First-principles data

GGA-PBEsol run on tricalcium uranate (R-3), H_i^0, 40-site supercell, all Δμ = 0 relative to the elemental phases finished: energy of formation = 0.41 eV
r²SCAN run on Al2MnTi (110) surface (P4/mmm), 3.9 Å thick film finished: work function = 4.17 eV
GGA-PBEsol run on Ag5F8La (I-4m2) finished: calculated largest eigenvalue gap in the neighborhood of the Fermi level = 0.959 eV, calculated energy of the lowest unoccupied state relative to the highest occupied state = 0.959 eV
HSE run on NiAs-type barium monoxide (P6_3/mmc), As_O, substituted fraction x = 1/24 (remark: doubtful: two programs disagree under PBEsol) finished: largest atomic spin magnetic moment = 0.600 Bohr magnetons
MS1 run on AsGa3InP3 (Pm), P_In^0, 32 atoms/cell finished: calculated largest eigenvalue gap in the neighborhood of the Fermi level = 0.615 eV, calculated energy of the lowest unoccupied state relative to the highest occupied state = 0.506 eV
HSE run on CuGe2Ni5 (Pbam), Ni_Cu^0, 32-site supercell, all Δμ = 0 relative to the elemental phases (remark: doubtful: it includes the strain energy of another functional's geometry) finished: energy of formation = -0.32 eV
HSE run on Mo6Ta (R-3) finished: DOS near EF (about ±0.4 eV) = 0.412 states/eV per atom
HSE run on BaO6Ru2Sr (100) surface (I-42m), 5.6 Å thick film finished: ionization potential = 4.60 eV